DFT results

HSE06 predicts that the (010) surface of Ag₂PdS₂O₈ [#2] (O-terminated, with AgSO beneath, from the bulk band edges) has a VBM depth below vacuum of 8.2 eV.

HSE06 predicts that the (210) surface of Ti₃Zn₂O₈ [#212] (O-terminated, with Zn and TiO₃ beneath, from the bulk band edges) has a VBM depth below vacuum of 8.4 eV.

HSE06 gives the (110) surface of Ag2In2SeS3 [C2] (ending in S over In, from the bulk band edges) a VBM depth below vacuum of 6.4 eV.

r2SCAN+U predicts that the (001) surface of BaFe₂P₂O₈ [#1] (Fe-terminated, with 3 O beneath, from the bulk band edges) has a VBM depth below vacuum of 5.5 eV.

HSE06 predicts that the (100) surface of Zn₄P₆N₁₂Se [#217] (terminated by 4 N, with 2 Zn beneath, from the bulk band edges) has a VBM depth below vacuum of 7.6 eV.

HSE06 gives the (110) surface of SrO₂ [#15] (O-terminated, with Sr beneath, from the bulk band edges) a VBM depth below vacuum of 5.7 eV.

r2SCAN predicts that the (011̄1) surface of HfRb₂F₆ [#164] (terminated by 2 F, with F beneath, from the bulk band edges) has a VBM depth below vacuum of 9.3 eV.

HSE06 predicts that the (010) surface of ZnHgS₂ [#26] (HgS-terminated, with Zn beneath, from the bulk band edges) has a VBM depth below vacuum of 6.3 eV.

HSE06 predicts that the (001) surface of MnIn2Zr2S6 [C2/m] (ending in half a plane of In over 3 S, from the bulk band edges) has a VBM depth below vacuum of 4.5 eV.

HSE06 gives the (311) surface of IrVGe [#216] (Ir-terminated, with Ge beneath, from the bulk band edges) a VBM depth below vacuum of 5.1 eV.

HSE06 gives the (010) surface of La₃ONSe₂ [#12] (La₃ONSe₂-terminated, with La₃ONSe₂ beneath, from the bulk band edges) a VBM depth below vacuum of 4.7 eV.

r2SCAN predicts that the (101̄) surface of AgSbSO₂F₆ [#14] (terminated by 4 F, with F beneath, from the bulk band edges) has a VBM depth below vacuum of 7.5 eV.